First-principles data

At the DFT-r2SCAN level, NpN [Fm-3m] shows a crystallographic density Dx of 13.63 g/cm3 and a cohesive energy (E_coh) of 6.13 eV atom⁻¹. When it is measured, the density is 14.1 g/cm³ (NaCl type).
At the DFT-r2SCAN level, the (013) surface of Zr2Sn [Pnma] shows a γ_surf of 1.49 J m-2.
According to DFT-r2SCAN, MgNi2 [P63/mmc] (elements: metals) has a lowest formation energy of an AB + BA antisite defect pair of 1.37 eV.
According to DFT-r2SCAN, the (061) CoCaSi₂ surface [Cmcm] (no spin) has a γ_surf of 1.22 J m-2.
At the DFT-r2SCAN level, KGa11O17 [P63/mmc] shows a crystallographic density Dx of 5.16 g/cm3, an energy above the convex hull of competing phases of -7 meV atom⁻¹ and a cohesive energy (E_coh) of 4.86 eV atom⁻¹.
At the r²SCANh level, Li11AgZr4Nb4Te8O48 [P1] shows an E_form of -2.10 eV atom⁻¹.
At the r²SCAN+U level, CuGe₇V₁₆O₄₈ [P1̄] shows a bulk elastic modulus of 138 GPa.
At the the study of adsorption in the RPA (on RPBE's orbitals and r²SCAN's structures) level, the (110) chalcopyrite lithium gallium ditelluride surface (sites: 1) shows a RPA adsorption energy of H₂O of -0.93 eV.
At the DFT-r2SCAN level, the (022̄1) Bi₄Ca₁₂K₃Se₃Br₉ surface [R32] shows a γ_surf of 0.28 J m-2.
According to DFT-PBEsol, NiVB₃ [Cmcm] (face: (0 1 0)) has a relative area of the {010} form in the equilibrium morphology of 21 %.
According to DFT-r2SCAN, Dy3Sc2Ga3O12 [I41/acd] has a mean atomic volume of 12.1 Å³ per atom.
At the learned potential, on a structure that it relaxed and DFT didn't level, the (001) Ga₄Ni₅As₂ surface [Immm] (slab: large) shows a ML-potential ΔE_ads(COOH) on the ML-relaxed, not DFT-relaxed, structure of 0.13 eV.
According to DFT-HSE06, AgCa₄LiAs₂Se₂ [Pmmn] has an E_form of -1.46 eV atom⁻¹.
At the DFT-r2SCAN level, the (110) Ru₃Zr₁₀N₆ surface [I4/mmm] shows a work function Φ of 3.24 eV.
At the DFT-r2SCAN level, Ru₂WNb₄Mg₄Na [P4/mmm] shows a crystallographic density Dx of 6.33 g/cm3, an energy above the convex hull of competing phases of 32 meV atom⁻¹, a cohesive energy (E_coh) of 4.63 eV atom⁻¹ and a N(EF) of 0.58 per eV per atom.
At the DFT-r2SCAN level, the (105) Zn₂Cu₂Ni surface [I4/mmm] shows a molecular H₂ adsorption energy (DFT, r2SCAN) of -0.34 eV.
At the r²SCAN+rVV10 level, BaMnB₂O₆ [R3̄] shows a modulus of elasticity in shear of 49 GPa and an E of 130 GPa.
At the DFT-HSE06 level, CaTa2O6 [Pnma] shows a calculated minimum vertical gap between the valence and conduction bands of 5.11 eV, a bandgap calculated with spin–orbit coupling (SOC) of 5.09 eV, a crystallographic density Dx of 7.38 g/cm3 and an energy above the convex hull of competing phases of -25 meV atom⁻¹. As measured, CaTa2O6 (phase not stated) has a band gap of 4.0 eV.
At the r²SCAN+rVV10 level, YCs₆Sb₃ [P2₁/m] shows a crystallographic density Dx of 4.32 g/cm3, an energy above the convex hull of competing phases of 64 meV atom⁻¹ and a cohesive energy (E_coh) of 2.42 eV atom⁻¹.
At the DFT-r2SCAN level, cubic lead difluoride shows a modulus of elasticity in shear of 25 GPa and an E of 67 GPa. Measurements on PbF2 (Fm-3m) find a shear modulus of 22.97 GPa (fluorite, 300 K, Hill average of single-crystal elastic constants, ultrasonic pulse) and a Young's modulus of 60.6 GPa (β).
At the DFT-HSE06 level, Ca₇Ba₁₁B₁₂N₂₄ [C2/m] shows a calculated minimum vertical gap between the valence and conduction bands of 3.31 eV and a bandgap calculated with spin–orbit coupling (SOC) of 3.28 eV.
At the DFT-r2SCAN level, the (011̄) WTa₂PdBi₁₂O₂₈ surface [P1] (remark: may be polar) shows a γ_surf of 0.66 J m-2.
According to DFT-r2SCAN, HfNiGe [Pnma] has a bulk elastic modulus of 172 GPa.
According to DFT-HSE06, BiHg₂K₁₂Te₅ [R3̄m] has a calculated E_gap of 1.29 eV.
At the RPBE level, the (0001) FeMn₂N₃ surface [P6₃/mmc] shows an energy of adsorption of OH (GGA-RPBE) of 0.26 eV.
According to DFT-r2SCAN, LaLiO₂ [P2₁/c] has an E_form of -3.04 eV atom⁻¹.
At the DFT-r2SCAN level, AlPt₆Co₃Nb₂₀ [Pm] shows a mean atomic volume of 16.5 Å³ per atom.
At the DFT-r2SCAN level, AgTi₂C [R3̄m] shows a crystallographic density Dx of 6.27 g/cm3, an energy above the convex hull of competing phases of 31 meV atom⁻¹, a cohesive energy (E_coh) of 5.51 eV atom⁻¹ and a N(EF) of 0.48 per eV per atom.
According to DFT-HSE06, SrNbON [P63mc] has a calculated minimum vertical gap between the valence and conduction bands of 1.66 eV and a bandgap calculated with spin–orbit coupling (SOC) of 0.65 eV.
At the r²SCAN+rVV10 level, Bi₄PtRh₃SrK [Pm] shows a mean atomic volume of 24.3 Å³ per atom.
At the DFT-r2SCAN level, Pt₃DySi₂ [C2/m] shows an average formation energy E_f for a vacancy set of 1.01 eV.
At the r²SCAN+rVV10 level, LaSr₄AsSe₄ [I4/m] shows a mean atomic volume of 30.2 Å³ per atom.